Sr2MnHfO6 in C2/m by r2SCAN+U → F_vib(50 K) 60 meV/atom, F_vib(100 K) 59 meV/atom, F_vib(200 K) 48 meV/atom, F_vib(298 K) 29 meV/atom, F_vib(600 K) -65 meV/atom, F_vib(1000 K) -246 meV/atom
Ca4CN4 in Pnma by r²SCAN → F_vib(50 K) 72 meV/atom, F_vib(100 K) 71 meV/atom, F_vib(200 K) 61 meV/atom, F_vib(298 K) 43 meV/atom, F_vib(600 K) -48 meV/atom, F_vib(1000 K) -222 meV/atom
Bi2Te3 in P-3m1 by r2SCAN+rVV10 → F_vib(50 K) 13 meV/atom, F_vib(100 K) 3 meV/atom, F_vib(200 K) -33 meV/atom, F_vib(298 K) -80 meV/atom, F_vib(600 K) -271 meV/atom, F_vib(1000 K) -584 meV/atom
CrMn2CuO6 in P1 by r2SCAN+U → F_vib(50 K) 70 meV/atom, F_vib(100 K) 70 meV/atom, F_vib(200 K) 63 meV/atom, F_vib(298 K) 50 meV/atom, F_vib(600 K) -25 meV/atom, F_vib(1000 K) -181 meV/atom
K4GeO4 in P-1 by r²SCAN → F_vib(50 K) 48 meV/atom, F_vib(100 K) 44 meV/atom, F_vib(200 K) 28 meV/atom, F_vib(298 K) 3 meV/atom, F_vib(600 K) -113 meV/atom, F_vib(1000 K) -325 meV/atom
InGeSbO6 in P4_2nm by r²SCAN → F_vib(50 K) 74 meV/atom, F_vib(100 K) 73 meV/atom, F_vib(200 K) 66 meV/atom, F_vib(298 K) 52 meV/atom, F_vib(600 K) -25 meV/atom, F_vib(1000 K) -182 meV/atom
Cr2Ca2O7 in P-1 by r2SCAN+U → F_vib(50 K) 69 meV/atom, F_vib(100 K) 67 meV/atom, F_vib(200 K) 58 meV/atom, F_vib(298 K) 41 meV/atom, F_vib(600 K) -46 meV/atom, F_vib(1000 K) -216 meV/atom
SnCaO2S in P4mm by r²SCAN → F_vib(50 K) 55 meV/atom, F_vib(100 K) 53 meV/atom, F_vib(200 K) 43 meV/atom, F_vib(298 K) 24 meV/atom, F_vib(600 K) -73 meV/atom, F_vib(1000 K) -259 meV/atom
TlCu(SeO4)(OH) in P21/m by r2SCAN+rVV10 → F_vib(50 K) 90 meV/atom, F_vib(100 K) 86 meV/atom, F_vib(200 K) 72 meV/atom, F_vib(298 K) 50 meV/atom, F_vib(600 K) -51 meV/atom, F_vib(1000 K) -237 meV/atom
Li5NCl2 in R-3m by r²SCAN → F_vib(50 K) 57 meV/atom, F_vib(100 K) 56 meV/atom, F_vib(200 K) 46 meV/atom, F_vib(298 K) 28 meV/atom, F_vib(600 K) -66 meV/atom, F_vib(1000 K) -247 meV/atom
K2Pb3(CO3)3F2 in P63/mmc by r2SCAN+rVV10 → F_vib(50 K) 78 meV/atom, F_vib(100 K) 74 meV/atom, F_vib(200 K) 57 meV/atom, F_vib(298 K) 33 meV/atom, F_vib(600 K) -77 meV/atom, F_vib(1000 K) -274 meV/atom
MgSe2O7 in P-1 by r²SCAN → F_vib(50 K) 77 meV/atom, F_vib(100 K) 75 meV/atom, F_vib(200 K) 65 meV/atom, F_vib(298 K) 48 meV/atom, F_vib(600 K) -39 meV/atom, F_vib(1000 K) -207 meV/atom
MnP2O6 in C2/c by r2SCAN+U → F_vib(50 K) 96 meV/atom, F_vib(100 K) 95 meV/atom, F_vib(200 K) 87 meV/atom, F_vib(298 K) 74 meV/atom, F_vib(600 K) 2 meV/atom, F_vib(1000 K) -144 meV/atom
Ga5AgSe4S4 in P-42m by r²SCAN → F_vib(50 K) 34 meV/atom, F_vib(100 K) 30 meV/atom, F_vib(200 K) 10 meV/atom, F_vib(298 K) -19 meV/atom, F_vib(600 K) -152 meV/atom, F_vib(1000 K) -388 meV/atom
Mg4IrPdSi2 in P-6m2 by r²SCAN → F_vib(50 K) 42 meV/atom, F_vib(100 K) 39 meV/atom, F_vib(200 K) 26 meV/atom, F_vib(298 K) 3 meV/atom, F_vib(600 K) -110 meV/atom, F_vib(1000 K) -317 meV/atom
Na4B2O5 in C2/c by r²SCAN → F_vib(50 K) 84 meV/atom, F_vib(100 K) 82 meV/atom, F_vib(200 K) 73 meV/atom, F_vib(298 K) 56 meV/atom, F_vib(600 K) -27 meV/atom, F_vib(1000 K) -190 meV/atom
La2(SeO3)3 in Pnma by r²SCAN → F_vib(50 K) 62 meV/atom, F_vib(100 K) 60 meV/atom, F_vib(200 K) 47 meV/atom, F_vib(298 K) 26 meV/atom, F_vib(600 K) -74 meV/atom, F_vib(1000 K) -262 meV/atom
alpha-MoCs2O4 by r²SCAN → F_vib(50 K) 50 meV/atom, F_vib(100 K) 44 meV/atom, F_vib(200 K) 20 meV/atom, F_vib(298 K) -13 meV/atom, F_vib(600 K) -151 meV/atom, F_vib(1000 K) -390 meV/atom
CdAs2 in Pna2_1 by r2SCAN+rVV10 → F_vib(50 K) 27 meV/atom, F_vib(100 K) 21 meV/atom, F_vib(200 K) -3 meV/atom, F_vib(298 K) -38 meV/atom, F_vib(600 K) -188 meV/atom, F_vib(1000 K) -446 meV/atom
ThCr2Si2-type LaCo2P2 in I4/mmm by r²SCAN → F_vib(50 K) 43 meV/atom, F_vib(100 K) 40 meV/atom, F_vib(200 K) 26 meV/atom, F_vib(298 K) 2 meV/atom, F_vib(600 K) -111 meV/atom, F_vib(1000 K) -320 meV/atom
C4H6O7Sr in P2_1 by r2SCAN+rVV10 → F_vib(50 K) 180 meV/atom, F_vib(100 K) 179 meV/atom, F_vib(200 K) 172 meV/atom, F_vib(298 K) 161 meV/atom, F_vib(600 K) 103 meV/atom, F_vib(1000 K) -15 meV/atom
AuF in P2_1/m by r2SCAN+rVV10 → F_vib(50 K) 37 meV/atom, F_vib(100 K) 33 meV/atom, F_vib(200 K) 14 meV/atom, F_vib(298 K) -14 meV/atom, F_vib(600 K) -143 meV/atom, F_vib(1000 K) -373 meV/atom
NiBSe3 in C2/m by r2SCAN+rVV10 → F_vib(50 K) 50 meV/atom, F_vib(100 K) 48 meV/atom, F_vib(200 K) 34 meV/atom, F_vib(298 K) 12 meV/atom, F_vib(600 K) -97 meV/atom, F_vib(1000 K) -298 meV/atom
TaTmO4 in P2/c by r²SCAN → F_vib(50 K) 68 meV/atom, F_vib(100 K) 66 meV/atom, F_vib(200 K) 56 meV/atom, F_vib(298 K) 39 meV/atom, F_vib(600 K) -49 meV/atom, F_vib(1000 K) -220 meV/atom